formula & space group & method & remark & E$_{form}$ [eV atom⁻¹] \\
\hline
Sc2TaNbO8 & P-1 & LAK & doubtful: it includes the strain energy of another functional's geometry & -3.5 \\
In3GaAs3Sb & Cm & PBEsol & - & -0.2 \\
trigonal Ba$_{2}$NiPt$_{2}$ & #164 & rMS-RPBEl & - & -0.4 \\
tetragonal CaIrRuGe$_{2}$ & #119 & optB88-vdW & - & -0.6 \\
SrCaZrPbO6 & R3 & SevenNet-0 (machine-learned potential) & - & -2.5 \\
rhombohedral RbZn$_{2}$BO$_{3}$Br$_{2}$ & #155 & r²SCAN+D4 & - & -2.0 \\
rhombohedral Ca$_{2}$Cu$_{3}$Sb & #166 & PBEsol+SOC & doubtful: it includes the strain energy of another functional's geometry & -0.3 \\
trigonal ZnAl$_{2}$SnO$_{6}$ & #164 & rVV10 & - & -2.3 \\
monoclinic ordered Hf$_{2}$In$_{0.5}$Ga$_{0.5}$ & #12 & RPA@r²SCAN & doubtful: it includes the strain energy of another functional's geometry & -0.2 \\
VNi2Zn & P4/mmm & vdW-DF-cx & doubtful: it includes the strain energy of another functional's geometry & -0.3 \\
tetragonal Ba$_{2}$VS$_{2}$Se$_{2}$ & #139 & PBEsol & - & -1.6 \\
tetragonal CoAgSn$_{4}$ & #123 & r2SCAN & - & 0.1 \\
Rb2CaCl2I2 & I4/mmm & MACE-MPA-0 (machine-learned potential) & - & -2.0 \\
Rb2Mg2PSb & P4mm & PET-OMat-S (machine-learned potential) & - & -0.6 \\
orthorhombic AgPSe & #62 & SOGGA & - & 0.0 \\
Ba2SrMgO & P4/mmm & PBEsol & - & -1.1 \\